## Pd7V (I4/mmm)
r2SCAN meta-GGA results
electric field gradient V_zz at V: -1.31 ×10²¹ V/m²
electric field gradient asymmetry η at the vanadium nucleus: 0.26
magnitude of e²qQ/h at the V site: 1.64 MHz
highest NQR transition frequency for V: 0.349 MHz

## BaUBr6 (Cc)
r2SCAN+rVV10 results
electric field gradient V_zz at Ba: 4.35 ×10²¹ V/m²
electric field gradient asymmetry η at the barium nucleus: 0.54
magnitude of e²qQ/h at the Ba site: 24.8 MHz
highest NQR transition frequency for Ba: 13.0 MHz

## NiY6Se3S2 (C2/m)
r2SCAN meta-GGA results
net spin moment: 0.00 Bohr magnetons per atom

## ZnAu2Y (R-3m)
r2SCAN meta-GGA results
electric field gradient V_zz at Y: -1.73 ×10²¹ V/m²
electric field gradient asymmetry η at the yttrium nucleus: 0.00
electric field gradient V_zz at Zn: 5.47 ×10²¹ V/m²
electric field gradient asymmetry η at the zinc nucleus: 0.00
magnitude of e²qQ/h at the Zn site: 16.1 MHz
highest NQR transition frequency for Zn: 4.84 MHz

## InMnBa2Se5 (Cmc2_1)
r2SCAN+rVV10 results
K_0: 40 GPa

## VTa2 (Cmcm)
r2SCAN meta-GGA results
average QTAIM charge of Ta: -0.10 e
average QTAIM charge of V: 0.19 e

## Pu2Br2Cl3 (C2/m)
r2SCAN+rVV10 results
Pu spin moment magnitude (with SOC): 4.96 μB
net spin moment with SOC: 10.72 μB per formula unit

## CuMnCaGe2 (I-4m2)
r2SCAN meta-GGA results
electric field gradient V_zz at Ca: -0.13 ×10²¹ V/m²
electric field gradient asymmetry η at the calcium nucleus: 0.00
magnitude of e²qQ/h at the Ca site: 0.130 MHz
highest NQR transition frequency for Ca: 0.028 MHz
electric field gradient V_zz at Mn: -0.71 ×10²¹ V/m²
electric field gradient asymmetry η at the manganese nucleus: 0.00

## aluminum orthophosphate (P6_3mc)
r2SCAN meta-GGA results
electron occupation of the 3p subshell per aluminum atom: 0.7
mean energy of the filled aluminum 3p states measured from the valence band edge: -4.57 eV
electron occupation of the 3p subshell per phosphorus atom: 1.0
mean energy of the filled phosphorus 3p states measured from the valence band edge: -5.36 eV
electron occupation of the 2p subshell per oxygen atom: 5.2
mean energy of the filled oxygen 2p states measured from the valence band edge: -2.84 eV

## Co9NdSi4 (I4/mcm)
r2SCAN meta-GGA results
ΔH_f: -0.39 eV/atom

## Sn3Zn4CdSr2 (P-4m2)
r2SCAN meta-GGA results
distance between the nearest zinc and tin atoms: 2.64 Å
distance between the nearest cadmium and zinc atoms: 2.77 Å
distance between the nearest strontium and tin atoms: 3.45 Å

## Ca2MgZn4Si3 (P-4m2)
r2SCAN meta-GGA results
reflectivity (450 nm): 53 %
reflectivity (550 nm): 49 %
reflectivity (633 nm): 49 %
reflectivity (650 nm): 48 %

## Ga2InCo (Cmcm)
r2SCAN meta-GGA results
elastic modulus c44: 38.5 GPa
elastic modulus c55: 81.6 GPa
elastic modulus c66: 66.0 GPa

## NiCoScB2 (I-4m2)
r2SCAN meta-GGA results
electron occupation of the 3d subshell per scandium atom: 1.8
occupied Sc 3d band center relative to the Fermi level: -2.99 eV
electron occupation of the 3d subshell per cobalt atom: 7.8
occupied Co 3d band center relative to the Fermi level: -2.27 eV
electron occupation of the 3d subshell per nickel atom: 8.7
occupied Ni 3d band center relative to the Fermi level: -2.97 eV

## GaC4N2H4I3 (P-1)
r2SCAN+rVV10 results
ΔH_f: -0.16 eV/atom

## AgInTeSe (Cc)
r2SCAN+rVV10 results
electric field gradient V_zz at Ag: 2.26 ×10²¹ V/m²
electric field gradient asymmetry η at the silver nucleus: 0.57
electric field gradient V_zz at In: -0.46 ×10²¹ V/m²
electric field gradient asymmetry η at the indium nucleus: 0.85
magnitude of e²qQ/h at the In site: 8.59 MHz
highest NQR transition frequency for In: 1.35 MHz

## PrB2C2 (P4/mbm)
r2SCAN meta-GGA results
maximum ρλ over the transport axes: 16.2 ×10⁻¹⁶ Ω m²

## ZrFe2Sr3O9 (P-3m1)
r2SCAN+U results
Fermi-level DOS projected onto Sr 4d orbitals (per eV per Sr atom): 0.001
Fermi-level DOS projected onto Fe 3d orbitals (per eV per Fe atom): 0.085
Fermi-level DOS projected onto Zr 4d orbitals (per eV per Zr atom): 0.012
Fermi-level DOS projected onto O 2p orbitals (per eV per O atom): 0.067

## BiBaTlBr6 (P-31c)
r2SCAN+rVV10 results
volume: 39.5 Å³/atom

## CrScBr6 (P-31c)
r2SCAN + SOC results
orbital moment per Cr atom (M ∥ c): 0.015 μB
Cr orbital moment for magnetization along [1 −1 0]: 0.015 μB

## Fe7Ni5P4 (P1)
r2SCAN meta-GGA results
volume: 11.1 Å³/atom

## Ga4Au2Zr3 (C2/m)
r2SCAN meta-GGA results
volume-specific absorption cross-section σ_abs/V of a small sphere in H₂O (400–700 nm): 12 μm²/μm³
volume-specific absorption cross-section σ_abs/V of a small sphere in H₂O (700–1350 nm): 4.8 μm²/μm³

## AuSc4C2Sb (P-6m2)
r2SCAN meta-GGA results
avg. Im ε_inter for λ from 800 to 2500 nm: 22

## Ti3FeTe6 (R-3)
r2SCAN meta-GGA results
magnetisation μ_0M: 0.091 T
Fermi-level spin polarization: -83 %